We ran PBE on NaAlSi [P4/nmm] and found that its density is 2.06 g/cc, its E_compound − E_competing phases is -87 meV per atom, its cohesive energy per atom is 3.12 eV atom⁻¹ and its DOS at the Fermi level is 0.17 per eV per atom.

When Na₂BeGe₃ [Pmm2] is calculated with r2SCAN+rVV10, the density is 3.58 g/cc, the E_compound − E_competing phases is 57 meV per atom, the cohesive energy per atom is 3.13 eV atom⁻¹ and the DOS at the Fermi level is 0.22 per eV per atom.

We ran PBE on Na₅LiO₃ [Cmme] and found that its density is 2.32 g/cc, its E_compound − E_competing phases is 48 meV per atom and its cohesive energy per atom is 3.08 eV atom⁻¹.

We ran r2SCAN on orthorhombic MgSiN2 [Pna21] and found that its density is 3.15 g/cc, its E_compound − E_competing phases is -215 meV per atom and its cohesive energy per atom is 5.36 eV atom⁻¹. Experimentally, it has a density of 3.12 g/cm³ (X-ray density, X-ray powder diffraction).

When BaCuScSe3 [Cmcm] is calculated with r2SCAN+rVV10, the density is 5.63 g/cc, the E_compound − E_competing phases is -57 meV per atom and the cohesive energy per atom is 4.86 eV atom⁻¹.

When Hf2OSeS2 [Pmm2] is calculated with r2SCAN+rVV10, the density is 6.90 g/cc, the E_compound − E_competing phases is 206 meV per atom and the cohesive energy per atom is 6.24 eV atom⁻¹.

When Li₄BeN₂ [Immm] is calculated with r2SCAN, the density is 1.34 g/cc, the E_compound − E_competing phases is 49 meV per atom and the cohesive energy per atom is 3.46 eV atom⁻¹.

When SrS3 [Aea2] is calculated with PBE, the density is 2.96 g/cc, the E_compound − E_competing phases is 56 meV per atom and the cohesive energy per atom is 3.72 eV atom⁻¹.

When KBr·2H₂O [I-42d] is calculated with r2SCAN, the density is 2.20 g/cc, the E_compound − E_competing phases is 36 meV per atom and the cohesive energy per atom is 3.40 eV atom⁻¹.

When AgZn₂AlTe₄ [I-42m] is calculated with r2SCAN, the density is 5.44 g/cc, the E_compound − E_competing phases is 5 meV per atom and the cohesive energy per atom is 2.81 eV atom⁻¹.

When Ba₂ZrGeO₆ [P6₃/mmc] is calculated with r2SCAN, the density is 6.43 g/cc, the E_compound − E_competing phases is 11 meV per atom and the cohesive energy per atom is 6.11 eV atom⁻¹.

When NbMo₂Rh [P4₂/mmc] is calculated with r2SCAN, the density is 10.20 g/cc, the cohesive energy per atom is 5.86 eV atom⁻¹ and the DOS at the Fermi level is 1.37 per eV per atom.